First-principles data

[r²SCAN] a-In-Ga-O (cation ratio In:Ga = 1:1), O atom (bonded to 3 In and 1 Ga; 3.06 Å from the defect) at an O vacancy holding two H (charge +2; as one H on metal and a hydroxyl; the missing O was bonded to 1 In and 2 Ga; nearest metals Ga at 1.6 Å, In at 2.1 Å, Ga at 2.7 Å, Ga at 3.0 Å and In at 3.2 Å) (remark: not checked against measurements; a learned potential made the glass; without the cell's charged background, about 0.2 eV higher per unit of positive charge; with the core hole its sign may differ): O 1s binding energy shift in the initial-state approximation, relative to the O mean in the pristine film = -0.27 eV, O 1s binding energy shift in the initial-state approximation, relative to the same atom without the defect = 0.40 eV
[LDA] TiO₂:Pb,Ta (rutile, 1 Pb_Ti + 2 Ta_Ti in 8 f.u.), lowest-energy arrangement identified, zero stress, space group Cm (No. 8), axes of the ideal rutile cell with a ≤ b (remark: not checked against measurements): a-axis lattice constant = 4.838 Å, b-axis lattice constant = 4.838 Å, c-axis lattice constant = 3.053 Å, V/Z = 35.53 Å3, maximum absolute deviation of the lattice angles α, β, γ from 90° = 6.2 degrees
[rev-vdW-DF2] bare monoclinic WO3(001), ordered monolayer of the sulfonic acid C4H10O3S (R-SO3H → RSO3* + H*, R = butyl, H* on a surface anion), 3.69 molecules per nm², 2 per cell (remark: this kind of calculation missed its lab check; such changes were mostly too negative; protons moved, so the layer isn't quite the equation's product): vacuum level shift ΔE_vac on coating, excluding band bending = -1.01 eV
[r2SCAN-D4//ωB97X-D3(BJ)] gas-phase dissociative ionization e⁻ + WCp2H2 → WCpH2 + Cp⁺ + 2 e⁻ (remark: not checked against measurements; a ground state's spin is unsure): thermochemical threshold Eth(0 K) = 13.50 eV
[HSE06-D3(BJ)//r2SCAN+rVV10] non-crystalline SiO₂ with 4.1 surface OH groups per square nanometer, reaction O-[C4H12NSi]* + Ru(acac)3 → O-Ru(acac)2* + [C4H12NSi]acac (Ru(acac)3 = tris(acetylacetonato)ruthenium) at a full inhibitor layer of bis(dimethylamino)dimethylsilane (bound by SiMe2(NMe2)2 + H* → SiC4H12N* + C2H7N; 2.1 per nm²), less one molecule per cell,, slab cell with a surface area of 1.45 nm² (remark: not checked against measurements; one patch of a glass that a learned potential made; the reference layer relaxed to a lower form; the slab has a lower form): transition-state level, with the zero of energy at the separated reactants = 2.41 eV, activation barrier from the adsorbed state = 3.74 eV, ΔE, separated reactants → adsorbed products = 1.28 eV, reaction energy to the fully separated products, referenced to the separated reactants = 1.64 eV
[ωB97M-V//ωB97X-D3(BJ)] dissociative (e,2e) reaction of gas-phase B(CF₃)Cl₂ leading to neutral B(CF₃)Cl and the Cl⁺ ion (remark: not checked against measurements): thermochemical threshold Eth(0 K) = 18.31 eV
[a mean-field microkinetic model on RPBE//rev-vdW-DF2 (worse than guessing on published processes)] Ir growth on Ir(111) by thermal ALD, half-cycle A: Ir(acac)(CO)₂, half-cycle B: SiH(CH₃)₃, doses: 10 Pa for 2 s then 100 Pa for 10 s, with 5 s purges, acac: acetylacetonate (remark: this model missed its lab check; the model has no sink for the precursor's carbon, so any that stays limits growth; no growth of Ir, with solid C favoured; that may be false, as this functional puts deposition too far uphill): net areal density of Ir atoms added per cycle at 100 °C = 0.00 atoms/nm², net areal density of Ir atoms added per cycle at 200 °C = 0.00 atoms/nm², net areal density of Ir atoms added per cycle at 300 °C = 0.00 atoms/nm², net areal density of Ir atoms added per cycle at 400 °C = 0.00 atoms/nm²
[ωB97X-D3(BJ)] gaseous ReS2⁺, triplet, cation of: rhenium disulfide (remark: a ground state's spin is unsure): harmonic frequency ω_1 (of 3 modes, lowest first) = 202 cm-1, harmonic frequency ω_2 (of 3 modes, lowest first) = 606 cm-1, harmonic frequency ω_3 (of 3 modes, lowest first) = 635 cm-1